| Crystal | Symmetry | System | Method | Remark | Result |
|---|---|---|---|---|---|
| RhCo₃ | Pm-3m | niobium-for-rhodium substitution (NbRh), 1-in-8 replacement | DFT (r2SCAN) | - | mean density of states in a window of roughly ±0.4 eV centred on EF 0.842 states/eV per atom; degree of spin polarisation around EF -56.17 %; M_tot per cell 52.02 μ_B; maximum spin magnetic moment on a single atom 2.076 μ_B |
| PbBiO₂Cl | P2₁/m | arsenic-for-bismuth substitution (AsBi), 1-in-8 replacement | DFT (r2SCAN) | - | substitutional energy 0.76 eV |
| wurtzite aluminium arsenide | - | neutral aluminum interstitial (Alᵢ), 48-atom supercell | DFT (r2SCAN) | - | largest host-atom relaxation distance 0.106 Å |
| (100)-oriented Ta₂AlO₆ surface | P4₂/mnm | 9.3 Å thick | r²SCAN+rVV10 | - | surface energy σ 1.34 J/m2 |
| Au₂Cu₃InSn₆ | P-3m1 | - | PET-OMat-S (machine-learned potential) | - | bulk modulus B 66 GPa |
| Co₆CuAu₁₁In₁₂ | P31m | - | DFT (PBEsol) | - | unit cell dimension a 7.633 Å; lattice parameter c 10.92 Å |
| Mg₂Ga₉Al | P4/mmm | neutral magnesium vacancy (VMg), 24-site supercell, all Δμ = 0 relative to the elemental phases | vdW-DF2 | doubtful: it includes the strain energy of another functional's geometry | formation energy -0.60 eV |
| ThNiSi | I4₁md | - | hybrid DFT (HSE06) | doubtful: it includes the strain energy of another functional's geometry | E_f -0.88 eV/atom |